Computed values

compound; symmetry; case; theory; result
AlGa3PAs3; R3m; at the lattice parameters of In3AlPAs3; PET-OMAD-S (machine-learned potential); lowest optical phonon frequency at Γ (imaginary shown as negative) 51.29 cm-1
Zr4N3; I4/mmm; -; PBEsol; "lowest optical phonon frequency at Γ (imaginary shown as negative) 179.3 cm-1; phonon contribution to the basal-plane electrical resistivity at room temperature 33.47 micro-ohm cm; c-axis resistivity due to electron-phonon scattering at room temperature 31.02 micro-ohm cm; λ 0.541; conduction-electron mean free path at room temperature 5.112 nm"